Computed values

crystal, space group, system, method, remark, calculated band gap [eV], observed
LaYRhCu, "Amm2, #38", -, HISS, -, 0.00, -
CdSiN₂, "I-42d, #122", +2.4% (001) biaxial strain, DD-RSH-CAM, -, 3.35, -
beta-ZrSi, Cmcm, "+3% biaxial strain in the (010) plane, other dimensions held", LAK, -, 0.00, "unstrained ZrSi (phase not stated): band gap = 0 eV (metallic, no gap)"
YInSc₂Al₂N₆, "Cm, #8", +1.5% [001]/[010] shear strain, DFT (PBEsol), -, 1.03, -
VBiTe, "Pmn2₁, #31", -, r2SCAN meta-GGA, not the ground state, 0.00, -
Rb2LiIrBr6, P-3m1, on the lattice of Cs2LiIrBr6, DD-PBE0, -, 4.48, -
HfZrSnSe₆, "R3, #146", -, HISS+SOC, -, 0.78, -
In₄Ge₂TeS, "I-4, #82", -, HISS+SOC, -, 0.66, -
Sc₂GaP, "R-3m, #166", -, r2SCAN meta-GGA, -, 0.00, -
SrBi₂HfO₆, "R3, #146", at 6 GPa, HSE12, -, 4.55, -
ScInN₂, "P3m1, #156", -, DD-RSH-CAM, -, 2.55, -
CaGa₂P₂O₇, "R32, #155", -, HSE06 hybrid DFT, -, 5.10, -
Ba₃SrZn₂As₂Sb₂, "Pm, #6", -, r2SCAN meta-GGA, -, 0.71, -
SrMgAsO₄F, "C2/c, #15", -, B1WC, -, 5.86, -
Sb₃GaS₄Te₂, "Cm, #8", -, HSE06 hybrid DFT, -, 0.00, -
AuCu, "Pmmn, #59", -, r2SCAN meta-GGA, -, 0.00, -